First-principles data

According to r2SCAN, YMgGaSn (Pmmm) has a theoretical band gap of 0.0 eV.
According to HSE06, Sr₄RhO₆ (R3̄c, No. 167) has a theoretical band gap of 1.5 eV.
According to HSE06, TaAsO₄ (C2/m, No. 12) has a theoretical band gap of 4.7 eV.
According to HSE06, Sc₂ZrSe₄ (C2/m, No. 12) has a theoretical band gap of 0.0 eV.
According to HSE06, B2 TlCl has a theoretical band gap of 2.7 eV. In experiments on TlCl (Pm-3m), the band gap is 3.25 eV (CsCl structure, 4.2 K, indirect, X6+ to R6-).
According to r2SCAN, Sc4CuAu2Ga (R-3m) has a theoretical band gap of 0.0 eV.
At the HSE06 level, Gd₆PuO₁₂ (R3̄, No. 148) shows a theoretical band gap of 2.8 eV.
At the r2SCAN level, BaAgGa2Al (I-4m2) shows a theoretical band gap of 0.0 eV.
According to r2SCAN, Eu2AlH7 (C2/c) has a theoretical band gap of 0.5 eV.
At the HSE06 level, SrNdH₅ (I4₁md, No. 109) (remark: 4f levels left out) shows a theoretical band gap of 1.5 eV.
According to HSE06, YbHgSn (P6₃mc, No. 186) has a theoretical band gap of 0.0 eV.
According to HSE06, ordered SnBr₀.₅Cl₁.₅ (C2/m, No. 12) has a theoretical band gap of 3.3 eV.
At the HSE06 level, SrAu₂Br₈ (I422, No. 97) shows a theoretical band gap of 1.6 eV.
At the r2SCAN+rVV10 level, C₁₅H₁₇BrN₂O₄ (P2₁, No. 4) shows a theoretical band gap of 4.6 eV.
At the r2SCAN level, V₅CrRu₂ (I4/mmm, No. 139) shows a theoretical band gap of 0.0 eV.
According to HSE06, ScTaV₂O₆ (R3, No. 146) has a theoretical band gap of 2.4 eV.
According to HSE06, Ca₂ScSbO₆ (P2₁/m, No. 11) has a theoretical band gap of 4.7 eV.
At the r2SCAN+rVV10 level, Ba5Bi2OSe (P4/mmm) shows a theoretical band gap of 0.8 eV.
At the r2SCAN level, VMoCo₆ (P4/mmm, No. 123) shows a theoretical band gap of 0.0 eV.
At the r2SCAN level, Mg₅RhPt₆ (Immm, No. 71) shows a theoretical band gap of 0.0 eV.
At the GW (G0W0 from r2SCAN) level, brannerite-type CdV2O6 (C2/m) shows a theoretical band gap of 3.9 eV.
At the HSE06 level, Zr₅P₂Se₄ (R3̄m, No. 166) shows a theoretical band gap of 0.0 eV.
According to HSE06, Rb₃Sb₂Br₉ (P3̄m1, No. 164) has a theoretical band gap of 2.3 eV. In the lab, it shows an optical gap of 2.48 eV.
At the r2SCAN level, Pt₃Ag₇ (C2/m, No. 12) shows a theoretical band gap of 0.0 eV.